Simulation summary

K₂In [No. 191] by r²SCAN -> formation energy per atom 0.00 eV per atom
Ca6AlSnO2 [Fm-3m], -1.5% biaxial strain in the (001) plane by PET-MAD-S 1.6 (machine-learned potential) -> total energy per atom referenced to zero strain 3.444 meV per atom, mean biaxial stress (tension positive) -1.752 GPa